Calculated properties

## pristine NiSi(010) in the Pnma setting with b as the smallest lattice parameter, intact adsorbed N2H4, coverage 0.89 per nm²
r2SCAN on r2SCAN+rVV10 geometries results
remark: the thin slab distorts; the surface is metastable, as it has a lower form; at best metastable, as a reacted form is lower
adsorbate-modified work function: 4.33 eV

## zinc-blende SiGe in F-43m, Sb–H complex (Sb_{Si}–H_{i}), an ordered alloy, net spin 0 μB at charge +2 and 1 μB at charge +1, in a metastable form at charge +1
DD-r2SCAN results
remark: one charge is never the lowest (negative U); the pair isn't bound at some charges; such values missed their lab check
emission linewidth at 0 K for electron capture by the +2 charge state: 0.09 eV
emission FWHM at 0 K for hole capture in charge state +1: 0.09 eV

## 4H-SiC, Ti in an interstitial position (Ti_{i}), with the pure elements as reservoirs
HSE06 hybrid DFT results
remark: a lower state may be missing; a hybrid suits this metal reservoir poorly; not checked against measurements
charge-state 0 formation energy (E_F at the VB maximum): 7.10 eV

## splitting of adsorbed CH3C into adsorbed CH2C and one hydrogen adatom on the nitrogen-terminated (10-11) plane of epsilon-phase TaN
optB88-vdW//rev-vdW-DF2 results
remark: the same calculation in rev-vdW-DF2 missed its lab check; the barrier may be too low, as DFT didn't follow the whole path; the saddle is mainly another motion than the bond's breaking
activation barrier relative to the adsorbed reactant: 0.78 eV

## phosphosilicate glass (PSG) with P:Si = 1:8 (Si32P4O74 model), one NO molecule, at one cell's lowest site, centred 2.77 Å from the nearest atom of the undisturbed glass, closest contact N to O 2.64 Å
PBE0-D3(BJ) on r2SCAN+rVV10 geometries results
remark: not checked against measurements; the glass is a bond-switching model; the search can miss sites where the gas takes an electron or reacts
ΔE_sol (free gas → dissolved state, negative if exothermic): -0.23 eV

## metal-insulator-metal stack (monoclinic HfO2(010), Mo(110) electrodes, O excess of 5.6 atoms/nm²), mean line of the regular Mo atoms inside the electrode in a stack
PBEsol on r2SCAN geometries results
remark: one small model of the interface
standard deviation of per-atom Mo 3d shifts in the initial-state approximation: 0.03 eV

## amorphous oxide with a metal composition of In:Ga:Zn = 4:2:3, O atom (neighbours In at 2.11 Å (which has 5 O), In at 2.14 Å (6 O), In at 2.18 Å (5 O); 2.56 Å from the defect) at an O vacancy (charge +2; the missing O was bonded to 1 In, 2 Ga and 1 Zn; nearest metals In at 2.2 Å, Ga at 2.2 Å, Ga at 2.4 Å, Zn at 3.1 Å and Ga at 3.2 Å), 1 eV broadening, energy scale calibrated to ZnO's measured peak
r2SCAN with a full core hole results
remark: such values missed their lab check; a learned potential made the glass; the structure isn't a minimum in HSE06
oxygen K-edge XAS onset (0.25 Mb cross-section threshold): 531.32 eV
absorption-weighted mean photon energy ⟨E⟩ at the O K edge from 528 to 548 eV: 537.95 eV
energy position of peak 1 of 2 in the O K-edge X-ray absorption near-edge structure: 532.9 eV
energy of the 2nd of 2 maxima in the oxygen K-edge X-ray absorption spectrum: 538.1 eV

## amorphous Al2O3 with 7.2 OH per nm², surface Al atom (bonded to 4 O, and to Cl of the adsorbate; 1.5 Å below the adsorbate-free surface's top heavy atom) beside reacted HCl (split into Cl (on Al) and H (on O)), coverage 0.90 per nm²
PBEsol ΔSCF on r2SCAN+rVV10 geometries results
remark: its lab check passed, but had no case like this; one small patch, and a learned potential made the glass; the surface is metastable, as it has a lower form; its calibration, in a metal, may not carry over; other products may be lower
Al 2p3/2 binding energy (referenced to the vacuum level of the adsorbate-free surface, calibrated to one measured line): 79.64 eV